Calculated properties

| crystal | symmetry | method | remark | excess enthalpy over a mechanical mixture of P4/nmm CsCdAs and P4/nmm CsZnAs [meV per atom] |
|---|---|---|---|---|
| Cs₂ZnCdAs₂ | P-4m2 | LDA | doubtful: it includes the strain energy of another functional's geometry | 22.25 |